[ωB97X-D3(BJ)] gaseous [LiCl]2, name: lithium chloride dimer: Li–Li interatomic distance = 2.549 Å, minimum internuclear distance r_min(Li–Cl) = 2.183 Å
[ωB97X-D3(BJ)] gaseous [(LiH)2]⁺, doublet, cation of: lithium hydride dimer: Li–Li interatomic distance = 3.213 Å, minimum internuclear distance r_min(Li–H) = 1.745 Å